reconstructed F-terminated amorphous Al$_{2}$O$_{3}$, one impact of a neutral 25 eV H atom, incident along the surface normal, aim point 0.1 Å from the topmost Al, trajectory 0.84 Å from F (1.3 Å above the top) and 0.10 Å from a top Al, T = 0 K, at peak force on the projectile by r2SCAN (remark: not checked against measurements; one trajectory, not a mean; a learned potential made the glass) → PE vs. resting slab + distant projectile 21.27 eV
grain-boundary diffusion of S along the (20$\bar{2}$1)[1$\bar{2}$10] symmetric tilt boundary of hcp Ru by PBEsol (remark: the same calculation in r2SCAN missed its lab check) → total activation energy for diffusion along [1$\bar{2}$10] 2.24 eV, total activation energy for diffusion along [10$\bar{1}$$\bar{4}$] 4.44 eV, minimum activation energy over directions, referenced to bulk diffusion -1.00 eV, activation enthalpy of s·δ·D$_{gb}$ relative to volume diffusion, lowest-energy direction -2.59 eV